{"formula": "C8H7ClN2", "sg": "C2/c", "xc": "r2SCAN+rVV10", "volume [Å³ per atom]": 10.6}
{"formula": "Cs1 Mn1 S3 Th1", "sg": "Cmcm", "xc": "r2SCAN+rVV10", "magnetic moment [μB per atom]": 0.67}
{"formula": "Pd1 Ru1 Sc4", "sg": "P4/mmm", "case": "99Ru nuclear gamma resonance (NGR) spectrum", "xc": "r²SCAN", "isomer shift against Ru metal (Ru) [mm/s]": -0.08, "quadrupole coupling (Ru) [mm/s]": 0.31, "field gradient Vzz (Ru) [×10²¹ V/m²]": 3.94, "field gradient's asymmetry (Ru)": 0.00}
{"formula": "Co1 Mo1 Ni2", "sg": "I-4m2", "xc": "r2SCAN with spin–orbit coupling", "orbital moments (spins along c, Co) [μB]": 0.054, "orbital moments (spins along a, Co) [μB]": 0.052}
{"formula": "B5 Cu3 Pt9", "sg": "P-62m", "xc": "r²SCAN", "resistivity times mean free path along worst axis [×10⁻¹⁶ Ω m²]": 66.8}
{"formula": "Au1 Gd1 O1 S1", "sg": "P2221", "xc": "r²SCAN", "energy above hull [meV/atom]": 84, "cohesive energy [eV/atom]": 5.41, "density [g/cm³]": 7.64, "formation energy with spin-orbit coupling [eV/atom]": -2.088}
{"formula": "CuGaSn", "sg": "R-3m", "xc": "r²SCAN", "colour CIELAB (L*)": 92, "colour CIELAB (a*)": 0.00, "colour CIELAB (b*)": 0.00, "colour CIELAB (C*)": 0.00}
{"formula": "As1 I6 Tl1 V1", "sg": "P312", "xc": "r2SCAN+U+rVV10", "electron effective mass [electron masses]": 0.77}